With DFT (r2SCAN), we obtain for K interstitial in hydrogenated amorphous silicon nitride (a-SiN:H, 20 at.% H) (charge +1, mean over cells) (remark: the glass is a bond-switching model) a Bader charge of K at the transition state of migration of 0.80 e, a net spin moment at the transition state of migration of 0 μB, a NN distance of K (migration transition state, TS) of 2.27 angstrom and a host strain energy at the saddle point of the hop of 1.16 eV.

With rev-vdW-DF2, we obtain for the surface reaction C2H4(ads) → 2 CH2(ads) on Ru/Si-terminated RuSi(110) (CsCl structure) (remark: not checked against measurements) a ΔE_rxn (species adsorbed separately) of 1.16 eV.

With DD-PBE0 on HSE06 geometries, we obtain for a pair made of substitutional germanium and interstitial silicon in Si-I (charge +1, spin 1/2, about Cs symmetry, nucleus: Si with 6 Si at 2.41 to 2.53 Å, part of the defect and with the most spin) (remark: this charge is never the stable one; the isotropic part lacks core polarization) an isotropic hyperfine interaction with the ²⁹Si nucleus of -59.7 MHz and an axial spin-dipolar term b of the ²⁹Si A-tensor (A∥ = a_iso + 2b) of -25.5 MHz.

Calculations on the reaction RhCp(CO)2(g) + 2 AlH3(N(CH3)3)(g) → RhAl(s) + AlCp(g) + 2 N(CH3)3(g) + 2 CO(g) + 3 H2(g) with RPBE//rev-vdW-DF2 (remark: this method missed its lab check, putting depositions too far uphill) yield a reaction energy (electronic) of -0.47 eV, a reaction free energy at 200 °C with each gas at 1 bar of -3.72 eV, a reaction free energy at 300 °C with each gas at 1 bar of -4.34 eV and a reaction free energy at 400 °C with each gas at 1 bar of -4.97 eV.